r2SCAN ΔSCF on r2SCAN+rVV10 geometries gives a B atom (bonded to 3 C, and to O of the surface) of intact adsorbed BMe3 on hydroxylated m-HfO2(-111) with terminal and bridging OH coverages of 2.3 and 2.3 nm⁻² (adsorption density 0.76 nm⁻²) (remark: its lab check passed, but had no case like this) a B 1s binding energy (referenced to the vacuum level of the adsorbate-free surface, calibrated to one measured line) of 193.54 eV.
HSE06 ΔSCF on r2SCAN+rVV10 geometries gives a B atom (in BClH3N2; bonded to N and Cl, and to N of the surface) of the adsorbed product of the step N-BCl2* + N2H4 → N-BCl(NHNH2)* + HCl (earlier: BCl3 binds at N-H and loses Cl as HCl) on Si3N4(0001) (β phase, NH2: 6.0 nm⁻², NH: 6.0 nm⁻²) (adsorption density 0.67 nm⁻²) (remark: its lab check passed, but had no case like this; the product may have lower forms) a B 1s binding energy (referenced to the vacuum level of the adsorbate-free surface, calibrated to one measured line) of 195.09 eV.